compound; space group; system; theory; theoretical width of the largest electronic gap close to E_F [eV]; theoretical energy of the lowest unoccupied state relative to the highest occupied state [eV]
CdPbS₂; #1; neutral vacancy on the sulfur sublattice (VS) (site 6 of 6), 24-atom cell; HISS; 1.492; 1.492
In₂BaS₂Se₂; #66; nitrogen incorporated on the sulfur sublattice (NS), 1 in 8; r²SCAN+D3(BJ)-ATM; 1.151; 1.151